First-principles data

baddeleyite-type hafnium oxide, Na_Hf, total magnetization (μB): 1 for q = 0, 0 for q = -1, metastable minimum for q = -1 / HISS (remark: the host also self-traps holes; such values missed their lab check) / Eem for hole capture at q = -1 (vertical, if radiative) 0.40 eV / vertical excitation energy from the VBM to the defect level, initial charge state 0 3.97 eV